Simulation summary

When Y4N2Te2S (No. 12) is calculated with r²SCAN, the volume is 23.3 Å³ per atom.

We ran r²SCAN on Rb3PaGe2O8 (No. 164) and found that its hole mass (in the ab plane) is 6.2 m_e and its hole mass (along c) is 5.5 m_e.

When UFeSi (No. 62) is calculated with r²SCAN, the interband ε2 (0.5 eV) is 62, the interband ε2 (0.75 eV) is 49, the interband ε2 (1 eV) is 39, the interband ε2 (1.25 eV) is 37, the interband ε2 (1.5 eV) is 34 and the interband ε2 (2 eV) is 23.

When SmPtGa (No. 62) is calculated with r²SCAN, the resistivity times mean free path along worst axis is 24.0 ×10⁻¹⁶ Ω m².

We ran r²SCAN on DyPd2Si (No. 62) and found that its nearest neighbours (Pd–Si) is 2.47 Å and its nearest neighbours (Dy–Pd) is 2.96 Å.

We ran r²SCAN on ZrPtGa2 (No. 63) and found that its plasma frequency is 4.01 eV, its rms Fermi velocity is 5.66 ×10⁵ m/s, its resistivity times mean free path is 19.6 ×10⁻¹⁶ Ω m², its lowest plasma frequency is 3.49 eV, its highest plasma frequency is 4.38 eV and its resistivity times mean free path along best axis is 16.6 ×10⁻¹⁶ Ω m².

When ScAu4In (No. 12) is calculated with r²SCAN, the volume is 18.7 Å³ per atom.

When Na3B6O10Br (No. 62) is calculated with HSE, the calculated band gap is 6.15 eV.

When Y3ScGe2C (No. 71) is calculated with r²SCAN, the electrons per atom (filled shells, Y 4d) is 1.9, the electrons per atom (filled shells, Sc 3d) is 1.7, the band centre from the Fermi level (filled shells, Sc 3d) is -2.39 eV, the electrons per atom (filled shells, Ge 4s) is 1.4, the band centre from the Fermi level (filled shells, Ge 4s) is -8.32 eV and the electrons per atom (filled shells, Ge 4p) is 3.4.

When Rb3Nd2TmTe6 (No. 12) is calculated with r2SCAN+rVV10 (remark: 4f levels left out), the energy above hull is 3 meV/atom and the density is 5.41 g/cm³.

When Ti5Zn (No. 189) is calculated with r²SCAN, the energy of formation is -0.03 eV per atom.

When Mg8ZnAl2 (Immm) is calculated with r²SCAN, the energy of formation is 0.01 eV per atom.

When LaWO4F (C2/m) is calculated with r²SCAN, the shear modulus is 17.1 GPa, the Young's modulus is 47.2 GPa, the Poisson ratio is 0.38, the density is 5.13 g/cm³, the hydrostatic bulk modulus is 63.9 GPa and the universal anisotropy index is 4.8.

We ran r2SCAN+rVV10 on C8H16Br4S4Sn (No. 63) and found that its gap slope with pressure is 16.7 meV/GPa, its calculated gap slope with log volume is -0.23 eV, its calculated least direct gap slope with log volume is -0.15 eV and its hydrostatic bulk modulus is 14.0 GPa.

We ran r²SCAN on Sr2ScPd3Sb4 (No. 115) and found that its nearest neighbours (Pd–Sb) is 2.71 Å, its nearest neighbours (Sc–Sb) is 2.84 Å and its nearest neighbours (Sr–Pd) is 3.51 Å.

When Ba3Pd3Zn2 (Cmcm) is calculated with r²SCAN, the absorption of a small sphere in water (400 to 700 nm) is 22 μm²/μm³ and the absorption of a small sphere in water (700 to 1350 nm) is 6.7 μm²/μm³.